{"formula": "Fe5Cd", "sg": "#65", "xc": "MACE-MPA-0 (machine-learned potential)", "lowest optical phonon at the zone centre (negative if imaginary) [cm⁻¹]": 80.55}
{"formula": "MgY5Mn3Ni3", "sg": "#44", "xc": "MACE-MPA-0 (machine-learned potential)", "lowest optical phonon at the zone centre (negative if imaginary) [cm⁻¹]": 37.73}
{"formula": "FePdSb", "sg": "#129", "xc": "rVV10", "lowest optical phonon at the zone centre (negative if imaginary) [cm⁻¹]": 65.54}
{"formula": "Co3CuAl3", "sg": "#160", "xc": "PET-OMat-S (machine-learned potential)", "lowest optical phonon at the zone centre (negative if imaginary) [cm⁻¹]": 64.52}
{"formula": "Hf5RhRu4", "sg": "#123", "xc": "MACE-MPA-0 (machine-learned potential)", "lowest optical phonon at the zone centre (negative if imaginary) [cm⁻¹]": 43.84}
{"formula": "CuZnInSe3", "sg": "#8", "xc": "MACE-MPA-0+D3(BJ) (machine-learned potential)", "lowest optical phonon at the zone centre (negative if imaginary) [cm⁻¹]": 52.68}
{"formula": "Hf4PbC2Se", "sg": "#187", "xc": "PET-OMat-S (machine-learned potential)", "lowest optical phonon at the zone centre (negative if imaginary) [cm⁻¹]": 53.30}
{"formula": "α-niobium dioxide", "sg": "#88", "case": "-1% biaxial strain in the (001) plane", "xc": "r²SCAN", "lowest optical phonon at the zone centre (negative if imaginary) [cm⁻¹]": 69.49}
{"formula": "Co4ZnGaN2", "sg": "P-6m2", "xc": "PET-OMat-S (machine-learned potential)", "lowest optical phonon at the zone centre (negative if imaginary) [cm⁻¹]": 71.15}
{"formula": "FePtSe4", "sg": "#14", "xc": "PET-OMat-S (machine-learned potential)", "lowest optical phonon at the zone centre (negative if imaginary) [cm⁻¹]": 84.76}
{"formula": "Cr3Ga2", "sg": "#127", "xc": "MACE-MPA-0 (machine-learned potential)", "remark": "not the ground state", "lowest optical phonon at the zone centre (negative if imaginary) [cm⁻¹]": -83.23}
{"formula": "InBAsSb", "sg": "#123", "xc": "PET-MAD-S 1.6 (machine-learned potential)", "lowest optical phonon at the zone centre (negative if imaginary) [cm⁻¹]": -366.1}
{"formula": "CsNaZn2P2", "sg": "#99", "xc": "PBEsol", "lowest optical phonon at the zone centre (negative if imaginary) [cm⁻¹]": 64.25}
{"formula": "AgAuSn", "sg": "#216", "xc": "vdW-DF3-opt1", "lowest optical phonon at the zone centre (negative if imaginary) [cm⁻¹]": 110.1}
{"formula": "CoPSe", "sg": "P21/c", "xc": "PET-OMat-S (machine-learned potential)", "lowest optical phonon at the zone centre (negative if imaginary) [cm⁻¹]": 127.0}
{"formula": "NiVO3", "sg": "R-3", "xc": "PBEsol", "remark": "doubtful", "lowest optical phonon at the zone centre (negative if imaginary) [cm⁻¹]": 180.4}